Computed values

RPBE//rev-vdW-DF2 gives the reaction Ru(EtCp)(dmpd)* → Ru(cyclo[C(CHCH3)CHCHCHCH])(dmpd)* + H* on Ru(10-11) (dmpd: 2,4-dimethylpentadienyl) a transition-state energy referenced to the vapour-phase reactant of 1.05 eV.

r²SCAN+rVV10//rev-vdW-DF2 predicts that NH₃* → NH₂* + H* on Mo(110) precovered with 10.7 O/nm² (1.12 nm² surface supercell) (remark: the same calculation in rev-vdW-DF2 missed its lab check on clean surfaces' barriers; the layer has a lower arrangement that the search missed; the barrier may be too high, as the path starts above the reactants' lowest state; any barrier to entering the layer is left out) has a transition-state energy referenced to the vapour-phase reactant of -0.25 eV.

optB88-vdW//rev-vdW-DF2 gives the reaction Ir(MeCp)(cod)* → Ir(cyclo[CCH2CH2CHCHCH2CH2CH])(MeCp)* + H* on Ir(111) precovered with 5.6 NH per nm² (1.61 nm² cell, cod: 1,5-cyclooctadiene) (remark: the same calculation in rev-vdW-DF2 missed its lab check on clean surfaces' barriers; the layer has a lower arrangement that the search missed; the search may have missed a lower arrangement of the layer; any barrier to entering the layer is left out) a transition-state energy referenced to the vapour-phase reactant of -0.08 eV.

optB88-vdW//rev-vdW-DF2 gives the Si₂H₆* ⟶ SiH₃SiH₂* + H* dissociation on the mixed Ru/Si-terminated (110) facet of RuSi (CsCl type) (remark: the same calculation in rev-vdW-DF2 missed its lab check; it probably has a faster way to split) a transition-state energy referenced to the vapour-phase reactant of -2.01 eV.

optB88-vdW//rev-vdW-DF2 gives the reaction Rh(acac)(cod)* → Rh(CH3C(O)CHC(CH2)O)(cod)* + H* on Rh(111) precovered with 10.2 Si per nm² (1.57 nm² cell, acac: acetylacetonate, cod: 1,5-cyclooctadiene) (remark: the same calculation in rev-vdW-DF2 missed its lab check on clean surfaces' barriers; the barrier may be far too high, as the path may not begin at the reactant's lowest pose; only an estimate, as no saddle converged) a transition-state energy referenced to the vapour-phase reactant of -2.34 eV.

RPBE//rev-vdW-DF2 predicts that dissociation of adsorbed cyclo[CH(CH₂CH₃)CH₂CH₂CH₂CH₂] into cyclo[C(CH₂CH₃)CH₂CH₂CH₂CH₂]* and H* on Al/Ni-terminated NiAl(110) (remark: the barrier may be too low, as DFT didn't follow the whole path) has a transition-state energy referenced to the vapour-phase reactant of 2.04 eV.

optB88-vdW//rev-vdW-DF2 predicts that Zn(C₂H₅)Cl* dissociation into ZnCl* and C₂H₅* on Ni(111) (remark: the same calculation in rev-vdW-DF2 missed its lab check; only an estimate, as no saddle converged; a reactant or product has no intact minimum) has a transition-state energy referenced to the vapour-phase reactant of -1.17 eV.

r²SCAN+rVV10//rev-vdW-DF2 predicts that the elementary step SiI₃N(C(CH₃)(NCH₃))(CH₃)* → SiI₃* + Me-amd* over Si-terminated RhSi(011) (structure type MnP, b < a < c setting) (Me-amd: N,N'-dimethylacetamidinate) (remark: the same calculation in rev-vdW-DF2 missed its lab check; only an estimate, as no saddle converged; a reactant or product has no intact minimum; further bonds break past the saddle) has a transition-state energy referenced to the vapour-phase reactant of -0.87 eV.